Compound, Space group, Case, expt., Theory, Remark, Result
H4IK5, Immm, -, -, DFT (PBEsol), -, lowest optical phonon frequency at Γ (imaginary shown as negative) -58.31 cm^-1; ε∞ (isotropic average) 2.890; orientationally averaged refractive index in the long-wavelength limit 1.700
Bi2CrCuO6, C2/m, -, -, DFT (PBEsol), doubtful; without LO-TO splitting, highest phonon wavenumber at q = 0 (without LO–TO splitting) 611 cm^-1
CdHgSeTe, R3m, -, -, HSE12, -, mean atomic volume 32.0 Å³ per atom
HgMgSe2, P-4m2, +2.4% equibiaxial strain in (001), -, r²SCAN+SOC, -, total energy per atom referenced to zero strain 4.056 meV per atom; direction-averaged in-plane stress σip (positive for tension) 0.969 GPa
Ag4AlGaPd4, Cmmm, -, -, vdW-DF-cx, doubtful: it includes the strain energy of another functional's geometry, formation energy per atom -0.40 eV per atom
KRhF6, R-3, at 15 GPa, -, hybrid DFT (HSE06), -, net magnetic moment μ 0.25 μB/atom
Cu3O3TeV, R3m, -, -, LDA+U, -, electron effective mass m* 2.59 m₀
Al2B3N5, Imm2, -1% biaxial strain in the (001) plane, -, PET-OMAD-S+D3(BJ) (machine-learned potential), -, "directionally averaged lattice thermal conductivity κL at 300 K 121.7 W m-1 K-1; isotopically pure lattice thermal conductivity κ_pure at 300 K, averaged over x, y and z 126.3 W m-1 K-1"
Pt3Rb2Se4, Fmmm, -, -, vdW-DF3-opt2, -, formation energy per atom -0.65 eV per atom
Fe2Gd, F-43m, -, -, MACE-MPA-0 (machine-learned potential), without LO-TO splitting, highest phonon wavenumber at q = 0 (without LO–TO splitting) 219 cm^-1
La4Ni3Ir, Pm, -, -, PET-OMat-S (machine-learned potential), -, bulk modulus 44 GPa
AlB3N4, P-4m2, -, -, DFT (PBEsol), without LO-TO splitting, highest phonon wavenumber at q = 0 (without LO–TO splitting) 1159 cm^-1
VPtS3Te, P3m1, on the lattice of SnPtS3Te, -, rVV10, -, net magnetic moment μ 0.21 μB/atom
Cu2F6Te, R-3, -, -, r²SCAN+D3(BJ), -, formation energy per atom -1.58 eV per atom
BiIn4Sb3Sn4, P-43m, -, -, hybrid DFT (HSE06), -, mean atomic volume 32.7 Å³ per atom
AgAu2BaZn2, C2/m, -, -, r²SCAN+D3(BJ), -, calculated bandgap energy 0.00 eV
Al3VZr2, R-3m, -, -, DFT (LDA), doubtful: it includes the strain energy of another functional's geometry, formation energy per atom -0.39 eV per atom
Al3As6Ga4P, R3m, uniaxial strain ε = -1.5% along [0001], -, hybrid DFT (HSE06), -, lowest optical phonon frequency at Γ (imaginary shown as negative) 39.02 cm^-1
Ta5Mn, P4/mmm, -, -, hybrid DFT (HSE06), -, mean atomic volume 16.9 Å³ per atom
I2O2Pb2Zn, C2/m, lattice parameters set to Pb2CdO2I2 values, -, hybrid DFT (HSE06), -, calculated bandgap energy 3.20 eV
Ag3Cs3Sb2, R-3m, -, -, DFT (LDA), -, hole effective mass mh* harmonically averaged over directions 0.628 m₀
AsGe2LaPt, I4mm, -, -, SevenNet-l3i5 (machine-learned potential), doubtful: it relaxed to a cell whose proportions differ from the given one's by over 8%; without LO-TO splitting, highest phonon wavenumber at q = 0 (without LO–TO splitting) 245 cm^-1
Cs4AuAgAs2, C2/m, -, -, evGW@r²SCAN, -, calculated smallest direct gap 1.993 eV
AgAlSe2, P3m1, +0.75% uniaxial strain along [1-100], "unstrained AgAlSe2 (chalcopyrite, I-42d): band gap = 2.55 eV", hybrid DFT (HSE06), -, calculated smallest direct gap 1.987 eV; total energy per atom referenced to zero strain 0.294 meV per atom; uniaxial tensile stress (negative in compression) 0.580 GPa